| Formula | Space group | Method | Shortest distance from In to its first shell of neighbours [Å] | Longest distance from In to its first shell of neighbours [Å] |
|---|---|---|---|---|
| In3AsS3 | No. 8 | HSE06 hybrid DFT | 2.396 | 2.635 |
| InAuTe4 | No. 12 | DFT (PBEsol) | 2.935 | 2.975 |
| Al2Sc2InYN6 | No. 8 | r2SCAN meta-GGA | 2.255 | 2.382 |
| In4Al2AsPSb4 | C2 | HSE06 hybrid DFT | 2.614 | 2.796 |
| In3Se2S2 | No. 12 | r2SCAN meta-GGA | 2.662 | 2.827 |
| In2KCsO2 | No. 8 | HSE06 hybrid DFT | 2.183 | 2.308 |
| ZrIn2F6 | No. 12 | r2SCAN meta-GGA | 2.504 | 2.572 |
| Ga2InBSb4 | No. 6 | r2SCAN meta-GGA | 2.722 | 2.799 |